Calculated properties

PET-OMAD-S (machine-learned potential) run on Pt2Pd2GeSi3 (space group Pm), +1% biaxial strain in the (001) plane finished: volume per atom = 15 Å³/atom